At the DFT-r2SCAN level, Mg4Rh3Zn [I4/mmm] shows an adsorption energy of S by r2SCAN of -2.204 eV.
At the DFT-r2SCAN level, Hf24GaGe15 [Imm2] shows a density of 12.05 g/cm³, an energy above competing phases of 3 meV/atom, a cohesive energy of 6.09 eV/atom and a states at Fermi level of 0.64 per eV per atom.
According to r2SCAN+rVV10, ScNb3(PO4)6 [R3] has an elongation of the equilibrium shape of 1.
At the DFT-r2SCAN level, a neutral In vacancy in Sc2InN [P63/mmc] (In-rich) shows a defect formation energy of 2.1 eV.
At the DFT-HSE06 level, Bi2InO4F [I-4m2] shows a calculated band gap of 2.8 eV.
At the r2SCAN+rVV10 level, the (110) surface of zinc-blende CdTe [F-43m] shows a surface energy of 0.4 J/m2.
According to DFT-r2SCAN, ordered Hf0.25Zr0.75 [P63/mmc] has a density of 8.10 g/cm³, an energy above competing phases of 34 meV/atom, a cohesive energy of 5.85 eV/atom and a states at Fermi level of 0.70 per eV per atom.
According to DFT-r2SCAN, ZrNb2Tc(010) [Immm] has a surface energy of 2.4 J/m2.